Computed values

Task: estimate the SevenNet-l3i5 (machine-learned potential) result for titanite-type CaAlSiO₄F.
Answer: shear modulus (Hill average) 72.84 GPa, Young's modulus (Hill average) 180.6 GPa, Poisson's ratio (Hill average) 0.240, longitudinal speed of sound in a polycrystal 8.007 km/s, transverse speed of sound in a polycrystal 4.684 km/s and elastic Debye temperature 692.4 K

Task: estimate the DFT-r2SCAN result for substitutional cadmium on the gold site in Zr₂PdAu in P4/mmm, no. 123 (1 out of 8).
Answer: density of states within about 0.4 eV of the Fermi level 0.962 states/eV per atom

Task: estimate the DFT-PBEsol result for a neutral Ga vacancy (site 4 of 5) in Ba2InGa7 in P-4m2 (30-atom cell).
Answer: density of states within about 0.4 eV of the Fermi level 0.320 states/eV per atom

Task: estimate the rMS-RPBEl result for Mg₇TiH₁₆ in Fm3̄m, no. 225 (remark: doubtful).
Answer: spin polarisation near the Fermi level -18.88 %

Q: What does DFT (LDA) give for W2Mo4RuIr in Pmmm?
A: The calculated band gap is 0.00 eV.

Task: estimate the LAK result for the (001) surface plane of PbPo in Fm3̄m, no. 225 (6.6 Å thin film) (remark: doubtful: it includes the strain energy of another functional's geometry).
Answer: surface energy 0.12 J/m2

Task: estimate the HSE06+D3 result for a sheet of AgAuCl4 in C2/c (1 layer).
Answer: electron affinity 5.44 eV

Task: estimate the DFT-HSE06 result for Nb₈Pt in I4/mmm, no. 139.
Answer: density of states within about 0.2 eV of the Fermi level 0.640 states/eV per atom